Simulation summary

1. In3AlSb4 [P-43m]: HSE06+SOC intrinsic electron or hole concentration at 600 K 1.5e+16 cm^-3, intrinsic electron or hole concentration at 900 K 2.3e+17 cm^-3
2. orthorhombic GaCa₃As₃ [Pnma, No. 62]: r²SCAN+SOC (remark: The undoped crystal's own electrons and holes change the coefficient by 10 μV/K or more up to 10¹⁹ per cm³ at 900 K, and the second set's often at heavier doping and lower temperature too. Those values hang on the gap, and on giving electrons and holes the same relaxation time. r2SCAN usually makes a gap too narrow. HSE06 gives these bands a gap of 0.95 eV) intrinsic electron or hole concentration at 600 K 5.2e+16 cm^-3, intrinsic electron or hole concentration at 900 K 1e+18 cm^-3